LiCa4Ag3 (Pmm2), (001) surface by RPBE (remark: relaxed again to a volume 8% larger than its try's) => DFT (RPBE) adsorption energy for N* -1.41 eV
Li₃MnGa₄ (I4/mmm, No. 139), (001) slab by RPBE => DFT (RPBE) adsorption energy for N* -0.08 eV
WCoB (Pnma, No. 62), (112) slab, slab: large by RPBE => DFT (RPBE) adsorption energy for N* -1.33 eV
Hf₃Nb₂Ga₃ (P6₃/mcm, No. 193), slab: large by RPBE (remark: −2.71 eV and −3.33 eV on other faces) => DFT (RPBE) adsorption energy for N* -1.78 eV